Calculated properties

An O vacancy (charge -2; 4.5 Å into the orthorhombic Hf0.5Zr0.5O2 from the interface; nearest its centre are Zr at 1.8 Å, Zr at 2.0 Å and Hf at 2.1 Å) in a stack of orthorhombic Hf0.5Zr0.5O2(100) on amorphous SiO2 was studied in PBEsol on HSE06 geometries (remark: atoms' shifts narrowly missed their lab check; one small model of the interface; the alloy is an ordered stand-in), where its defect-induced O 1s BE shift in the initial-state approximation (one atom, 3.3 Å from the defect center) equals -0.21 eV, its defect-induced Hf 4f BE shift in the initial-state approximation (one atom, 3.3 Å from the defect center) equals -0.46 eV, its defect-induced Zr 3d BE shift in the initial-state approximation (one atom, 3.4 Å from the defect center) equals -0.43 eV and its defect-induced O 1s BE shift in the initial-state approximation (one atom, 3.4 Å from the defect center) equals -0.33 eV.